We ran HSE06+SOC on holes in Ga$_2$AlN$_3$ [Imm2, No. 44] and found that its Seebeck coefficient at 600 K (doping 1e+18 per cm³) is 734 μV/K, its Seebeck coefficient at 600 K (doping 1e+19 per cm³) is 536 μV/K, its Seebeck coefficient at 600 K (doping 1e+20 per cm³) is 342 μV/K and its Seebeck coefficient at 600 K (doping 1e+21 per cm³) is 164 μV/K.